Computed values

the reaction Al(CH3)2F* → Al(CH3)2* + F* on Mo(111) / harmonic transition-state theory on optB88-vdW//rev-vdW-DF2 (remark: the same calculation in rev-vdW-DF2 missed its lab check on barriers) / log10 of the forward rate constant in s⁻¹ (200 °C): 4.9 / log10 of the forward rate constant in s⁻¹ (300 °C): 6.3 / log10 of the forward rate constant in s⁻¹ (400 °C): 7.3 / log10 of the backward rate constant in s⁻¹ (300 °C, per site at unit coverages): 10.7 / log10 of the reaction probability per collision from the gas (300 °C): 0.0